compound  space group  case  functional  remark  result
Fe6Al2B  P-62m, No. 189  B(Al)^{0}, supercell of 27 atoms  GGA-PBEsol  -  density of states within about 0.4 eV of the Fermi energy 0.745 states/eV per atom; spin polarisation near the Fermi level -29.79 %; net magnetic moment of the simulation cell (spin only) 36.26 μB; maximum site-projected spin moment 2.252 μB
AcHO2  P2_1, No. 4  (100) facet, 17.0 Å thick film  MS2  doubtful: it includes the strain energy of another functional's geometry  surface energy per unit area 0.53 J m⁻²